Calculated properties

We ran LC-ωPBE-D3(BJ)/SMD//B3LYP-D4 with no outer waters and a literature proton hydration energy on the reaction [MoO(OH)₄]⁻ + H₂O ⇌ [MoO(OH)₅]²⁻ + H⁺ in aqueous solution (remark: the same calculation in ωB97M-V/SMD missed its lab check; the method's mean absolute error on like measurements is 4.1 log units) and found that its acidity constant pK_a at 25 °C is 25.5.
When the reaction [Au(NH₃)₃(H₂O)]³⁺ ⇌ [Au(NH₃)₃(OH)]²⁺ + H⁺ in aqueous solution is calculated with DLPNO-CCSD(T)/CBS//B3LYP-D4 plus ωB97M-V/SMD solvation with no outer waters and a literature proton hydration energy (remark: the same calculation in ωB97M-V/SMD missed its lab check; the method's mean absolute error on like measurements is 4.4 log units), the acidity constant pK_a at 25 °C is -11.0.